{"compound": "tetragonal HfZr₂NbSe₈", "space_group": "I4/mmm", "method": "MACE-MPA-0 (machine-learned potential)", "formation energy per atom [eV/atom]": -0.9}
{"compound": "orthorhombic BaAu₂SiSe₄", "space_group": "I222", "method": "BLYP", "computed minimum direct band gap [eV]": 1.368}
{"compound": "monoclinic Au₇In₂Ga₂", "space_group": "C2/m", "system": "under biaxial strain of -1.5% in the (001) plane", "method": "DFT-PBEsol", "longest Ga–X distance (X = first-shell neighbor) [angstrom]": 2.706, "ε_zz (z normal to the (001) plane) [%]": 2.518}
{"compound": "tetragonal Mn₅SeTe₄", "space_group": "I4̄m2", "method": "DFT-PBEsol", "remark": "not the ground state", "second-order elastic constant C13 [GPa]": 30.51, "second-order elastic constant C33 [GPa]": 42.76, "second-order elastic constant C44 [GPa]": 13.76, "largest on-site spin moment [μ_B]": 4.368, "ν_VRH": 0.367, "speed of sound (longitudinal, polycrystalline) [km/s]": 3.116}
{"compound": "tetragonal FeTi₂Si₂", "space_group": "P4/mbm", "method": "DFT-PBEsol", "formation energy per atom [eV/atom]": -0.8}
{"compound": "orthorhombic InS", "space_group": "Pnnm", "method": "DFT-HSE06", "computed band gap E_g [eV]": 2.6, "observed": "band gap 1.9 eV (orthorhombic)"}
{"compound": "tetragonal RaAgSF", "space_group": "P4/nmm", "method": "DFT-PBEsol", "computed minimum direct band gap [eV]": 1.219}
{"compound": "trigonal Ti₃IrCo₂", "space_group": "P3̄m1", "system": "uniaxial strain ∥ [11̄00]: +3%", "method": "TASK", "net magnetization [μB/atom]": 0.4}
{"compound": "orthorhombic Y₂Ir₂Co", "space_group": "Immm", "system": "at 5 gigapascals", "method": "N12", "net magnetization [μB/atom]": 0.2}
{"compound": "orthorhombic Mg₂TiSiN₄", "space_group": "Pmn2₁", "method": "DD-RSH-CAM", "computed minimum direct band gap [eV]": 5.134}
{"compound": "rhombohedral Ga₂Al₂P₃Sb", "space_group": "R3m", "method": "DFT-PBEsol", "remark": "without LO-TO splitting", "highest Γ-point phonon frequency [cm⁻¹]": 434}
{"compound": "monoclinic Ru₄NiAl₅", "space_group": "C2/m", "system": "uniaxial strain ∥ [010]: +3%", "method": "DFT-PBEsol", "volume [Å^3/atom]": 13}